DFT results

Calculations on BaSr2Fe2O6 (#139) with r²SCAN+U shifted to the HSE06 gap yield an onset of direct absorption at 1 per μm of 3.72 eV, a theoretical onset above band gap of 0.84 eV, an onset of direct absorption at 10 per μm of 4.00 eV, a direct absorption at 589 nm of 0.00 per μm and an efficiency of an ideal solar cell 0.5 μm thick by direct absorption of 0.7 %.

Calculations on C8H2O4Br4 (C2/m) with r²SCAN+rVV10 shifted to the HSE06 gap yield an onset of direct absorption at 1 per μm of 4.54 eV, a theoretical onset above band gap of 0.14 eV, an onset of direct absorption at 10 per μm of 4.58 eV, a direct absorption at 589 nm of 0.00 per μm and an efficiency of an ideal solar cell 0.5 μm thick by direct absorption of 0.0 %.

Calculations on CsRbCO3 (C2/c) with r²SCAN shifted to the HSE06 gap yield an onset of direct absorption at 1 per μm of 6.86 eV, a theoretical onset above band gap of 1.33 eV, an onset of direct absorption at 10 per μm of 8.01 eV, a direct absorption at 589 nm of 0.00 per μm and an efficiency of an ideal solar cell 0.5 μm thick by direct absorption of 0.0 %.

With r²SCAN shifted to the HSE06 gap, we obtain for CuZnP2O7 (#14) an onset of direct absorption at 1 per μm of 4.31 eV, a theoretical onset above band gap of 0.11 eV, an onset of direct absorption at 10 per μm of 4.54 eV, a direct absorption at 589 nm of 0.00 per μm and an efficiency of an ideal solar cell 0.5 μm thick by direct absorption of 0.0 %.